Within DFT-r2SCAN, MoMnFeAl [P4mm, no. 99] (+3.6% (100) biaxial strain, out-of-plane dimension fixed) is found to have an average nearest-neighbor distance of 2.558 angstrom, a shortest bond length from Al to its first coordination sphere of 2.599 angstrom and a maximum first-shell Al–neighbour separation r_max of 3.039 angstrom.

Y2Zn6Mg [P-3m1, no. 164] was studied in HISS, where its D(E) averaged from about 0.2 eV below to about 0.2 eV above E_F equals 0.559 states/eV per atom.